| crystal | space group | theory | result |
|---|---|---|---|
| Ba₂Mg₁₂Zn₅ | No. 166 | r2SCAN | electrons per atom (filled shells, Ba 5p) 6.0; band centre from the Fermi level (filled shells, Ba 5p) -13.69 eV; electrons per atom (filled shells, Zn 3d) 10; band centre from the Fermi level (filled shells, Zn 3d) -7.35 eV |
| Ge₃Rh₃Sc₂Zr | No. 38 | r2SCAN | interband ε2 (3 eV) 17; interband ε2 (5 eV) 8.8 |
| Ag₃AlZn₂ | No. 123 | r2SCAN | mean Bader basin volume (Ag) 19.1 Å³; mean Bader basin volume (Zn) 13.1 Å³; mean Bader basin volume (Al) 10.4 Å³ |
| La8Al | I4/mmm | r2SCAN | absorption of a small sphere in water (400 to 700 nm) 13 μm²/μm³; absorption of a small sphere in water (700 to 1350 nm) 3.2 μm²/μm³ |
| AgBiOS | No. 54 | r2SCAN | mean electron mass 0.32 m_e |
| HfSi₂Zr₃ | No. 42 | r2SCAN | shear modulus 99.4 GPa; Young's modulus 240 GPa; Poisson ratio 0.21; density 7.33 g/cm³; hydrostatic bulk modulus 136 GPa; universal anisotropy index 0.12 |
| FeMnZn | No. 107 | r2SCAN | electrons per atom (filled shells, Mn 3d) 5.8; band centre from the Fermi level (filled shells, Mn 3d) -2.60 eV; electrons per atom (filled shells, Fe 3d) 6.8; band centre from the Fermi level (filled shells, Fe 3d) -2.64 eV; electrons per atom (filled shells, Zn 3d) 10; band centre from the Fermi level (filled shells, Zn 3d) -7.59 eV |
| ScHfPtZn | F-43m | r2SCAN | unscreened plasma energy of free electrons 4.68 eV; lowest plasmon 14.02 eV; plasmonic quality −ε1/ε2 at 633 nm 0.28; sunlight absorbed by an opaque piece 46 %; daylight through a 10 nm film 51 %; mean interband ε2 from 800 to 2500 nm 31 |
| HfInTe₂ | No. 160 | r²SCAN+rVV10 | volume 29.2 Å³/atom |
| C8H10BaN2O7 | C2/c | r²SCAN+rVV10 | electron mass (along b) 0.79 m_e; electron mass (along a) 3.6 m_e |
| ScZr2Ni3 | P4/mmm | r2SCAN | resistivity times mean free path along worst axis 11.8 ×10⁻¹⁶ Ω m² |
| Gd₂MoO₉Ra₃ | No. 164 | HSE06 | calculated least direct gap 3.16 eV; calculated band gap with spin-orbit coupling 3.08 eV |